First-principles data

compound & space group & theory & remark & result \\
\hline
orthorhombic Eu$_2$Pd$_3$ & Immm, no. 71 & PBEsol & without LO-TO splitting & highest phonon wavenumber at q = 0 (without LO–TO splitting) 202 cm⁻¹ \\
tetragonal CdCsF4Tl & I4mm, no. 107 & AK13 & - & calculated direct band gap 6.074 eV \\